Task: estimate the HSE06 on r²SCAN geometries result for an O atom (neighbours Zn at 1.98 Å (which has 4 O), In at 2.11 Å (6 O), In at 2.14 Å (3 O), Zn at 2.22 Å (4 O); 3.5 Å from the defect) at an O vacancy holding one H (charge 0; as H on metal; the missing O was bonded to 1 In and 3 Zn; nearest metals In at 1.6 Å, Zn at 2.2 Å, Zn at 2.3 Å, Zn at 3.0 Å and In at 3.2 Å) in amorphous InGaZnO₄ (remark: a learned potential made the glass; it may ionize in a larger cell; this form is never the stable one in HSE06).
Answer: net s spin on the atom (in its PAW sphere) 0.008 electrons and net p spin on the atom (in its PAW sphere) 0.038 electrons

Task: estimate the LAK on r²SCAN geometries result for an O atom (neighbours Zn at 1.90 Å (which has 4 O), Zn at 1.95 Å (4 O), In at 2.08 Å (4 O); 2.97 Å from the defect) at an O vacancy (charge +1; the missing O was bonded to 1 In and 2 Zn; nearest metals Zn at 1.9 Å, In at 2.0 Å, Zn at 2.9 Å, Zn at 3.3 Å and Zn at 3.4 Å) in indium zinc oxide (amorphous, 1 In per 2 Zn) (remark: a learned potential made the glass; it may ionize in a larger cell; this form is never the stable one in HSE06).
Answer: net s spin on the atom (in its PAW sphere) 0.012 electrons and net p spin on the atom (in its PAW sphere) 0.085 electrons

Task: estimate the HSE06 on r²SCAN geometries result for an In atom (neighbours O at 2.08, 2.09, 2.16, 2.18 and 2.45 Å; nearest metal Ga at 3.08 Å; 5.64 Å from the defect) at an O vacancy (charge +1; the missing O was bonded to 1 In, 1 Ga and 1 Zn; nearest metals In at 2.3 Å, Zn at 2.3 Å, Ga at 2.6 Å, Zn at 3.2 Å and Ga at 3.6 Å) in amorphous In-Ga-Zn-O (In:Ga:Zn = 1:3:2) (remark: a learned potential made the glass; it may ionize in a larger cell; this form is never the stable one in HSE06).
Answer: net s spin on the atom (in its PAW sphere) 0.004 electrons, net p spin on the atom (in its PAW sphere) 0.000 electrons and net d spin on the atom (in its PAW sphere) 0.000 electrons